First-principles data

HSE06+BSE run on CdSc2O4 (space group P-42m) finished: refractive index at 589 nm with excitons = 1.993
HSE06+BSE run on Al4GeHfO10 (space group Amm2), at 2.5 GPa finished: refractive index at 589 nm with excitons = 1.889
HSE06+BSE run on CdSrBiAsO6 (space group R3) finished: refractive index at 589 nm with excitons = 2.437
HSE06+BSE run on Ca4TeO3 (space group Pm-3m) finished: refractive index at 589 nm with excitons = 2.362
G0W0+BSE run on Ca3Zn5O8 (space group P3m1) finished: refractive index at 589 nm with excitons = 2.025
HSE06+BSE run on AlGaN2 (space group Pmc21) finished: refractive index at 589 nm with excitons = 2.308
HSE06+BSE run on Mg2Al2S3Te2 (space group P-3m1), at 4.5 gigapascals finished: refractive index at 589 nm with excitons = 2.818
G0W0+BSE run on Mg6SO3Se2 (space group P1), at 3 gigapascals finished: refractive index at 589 nm with excitons = 2.138
HSE06+BSE run on LuSbO4 (space group P21/c) finished: refractive index at 589 nm with excitons = 2.020
HSE06+BSE run on GaAl2BN4 (space group I-42m), at 9 GPa finished: refractive index at 589 nm with excitons = 2.272
HSE06+BSE run on B2NAs (space group I-42d) finished: refractive index at 589 nm with excitons = 2.915
HSE06+BSE run on orthorhombic MgSiN2 (space group Pna21), +2.25% biaxial strain in the (100) plane, other dimensions held finished: refractive index at 589 nm with excitons = 2.169
HSE06+BSE run on Cs2CaCl2I2 (space group I4/mmm) finished: refractive index at 589 nm with excitons = 1.925
HSE06+BSE run on YAgO2 (space group P63/mmc) finished: refractive index at 589 nm with excitons = 2.383
HSE06+BSE run on LiLu2O3H (space group Immm) finished: refractive index at 589 nm with excitons = 2.254
HSE06+BSE run on AlN (space group F-43m), -1.5% uniaxial strain along [111], other dimensions held finished: refractive index at 589 nm with excitons = 2.256; vs observed: unstrained AlN (P63mc): refractive index = 2.1
G0W0+BSE run on In3AlO6 (space group P-6m2), ε_[11-20] = +1.6%, uniaxial finished: refractive index at 589 nm with excitons = 1.993
HSE06+BSE run on SrMgSe2 (space group R3m), on the lattice of CaMgSe2 finished: refractive index at 589 nm with excitons = 2.669
HSE06+BSE run on A-type Y2O3 (space group P-3m1) finished: refractive index at 589 nm with excitons = 2.186; vs observed: Y2O3 (bixbyite, Ia-3): refractive index = 1.91 (at 589 nm)
HSE06+BSE run on HfSnGe2O8 (space group P2/m) finished: refractive index at 589 nm with excitons = 2.057
HSE06+BSE run on CdSnTeO6 (space group P312) finished: refractive index at 589 nm with excitons = 2.010
HSE06+BSE run on ScAl3N4 (space group Amm2) finished: refractive index at 589 nm with excitons = 2.305
HSE06+BSE run on Mg4AsPN6 (space group Cm) finished: refractive index at 589 nm with excitons = 2.201
HSE06+BSE run on Rb2KTlBr4 (space group P2/m) finished: refractive index at 589 nm with excitons = 1.999